First-principles data

With DFT-r2SCAN, we obtain for RbCdSbBr3Cl3 in P1 (+1.6% uniaxial strain along [100], other dimensions held) an energy relative to the unstrained cell of 0.701 meV/atom and a uniaxial stress, positive in tension of 0.394 GPa.